1. Na2CaHfTe4 in P2/m, at 6 GPa: hybrid DFT (HSE06) lowest optical-branch frequency at the BZ center (negative for an imaginary mode) 48.69 1/cm
2. Pb2HgSnS4 in #25: DFT (r2SCAN) heat of formation -0.5 eV atom⁻¹
3. BaPd2Cu3 in P6/mmm: PET-OMat-S (machine-learned potential) (remark: without LO-TO splitting) highest Γ-point phonon frequency 211 1/cm
4. InGa2BP4 in #160: DFT (r2SCAN) (remark: without LO-TO splitting) highest Γ-point phonon frequency 726 1/cm